DFT results

r²SCAN+SOC gives valence-band holes in MgZnTeSe (R3m, rhombohedral) a S (300 K, doping 1e+18 cm⁻³) of 427 uV/K, a S (300 K, doping 1e+19 cm⁻³) of 238 uV/K, a S (300 K, doping 1e+20 cm⁻³) of 87 uV/K and a S (300 K, doping 1e+21 cm⁻³) of 26 uV/K.

r²SCAN+SOC predicts that valence-band holes in Ca2HfS4 (Cmmm, orthorhombic) has a S (300 K, doping 1e+18 cm⁻³) of 480 uV/K, a S (300 K, doping 1e+19 cm⁻³) of 288 uV/K, a S (300 K, doping 1e+20 cm⁻³) of 145 uV/K and a S (300 K, doping 1e+21 cm⁻³) of 92 uV/K.